bare monoclinic HfO2(-111), F atom (in F4Ta; bonded to Ta, and to Hf of the surface; F-Ta 2.13 Å, F-surface Hf 2.08 Å) of reacted TaF5 (split into F4Ta (on Hf and O) and F (on Hf)), coverage 0.76 per nm² by PBEsol ΔSCF on r2SCAN+rVV10 geometries (remark: its lab check passed, but had no case like this; other products may be lower) => E_B(F 1s) (adsorbate-free surface E_vac = 0, calibrated to one experimental line) 690.36 eV